Computed values

When tetragonal YRuSn in P4/nmm is calculated with r2SCAN, the Y 4d orbital occupancy per atom is 2.0, the centroid of the occupied Y 4d PDOS (EF = 0) is -2.21 eV, the Ru 4d orbital occupancy per atom is 7.5, the centroid of the occupied Ru 4d PDOS (EF = 0) is -2.06 eV, the Sn 5s orbital occupancy per atom is 1.3 and the centroid of the occupied Sn 5s PDOS (EF = 0) is -7.92 eV. We ran HSE06 on orthorhombic Na2TiVO5 in Cmc21 and found that its maximum absolute local magnetic moment on V (atomic-sphere integration) is 0.71 μB. When Hg2PdBr8 in C2/m is calculated with r2SCAN+rVV10, the Hg 5d orbital occupancy per atom is 10, the Hg 5d-band center vs. VBM (occupied states) is -5.84 eV, the Pd 4d orbital occupancy per atom is 8.6, the Pd 4d-band center vs. VBM (occupied states) is -3.61 eV, the Br 4p orbital occupancy per atom is 5.3 and the Br 4p-band center vs. VBM (occupied states) is -1.84 eV. We ran r2SCAN on tetragonal YbPdF4 in I4/mcm and found that its volume per atom is 13.6 Å3/atom.